First-principles data

r²SCAN predicts that La4MgAg5 (P4/mmm) has a width of hyperbolic range of 0.00 eV and a mean interband ε2 from 800 to 2500 nm of 28.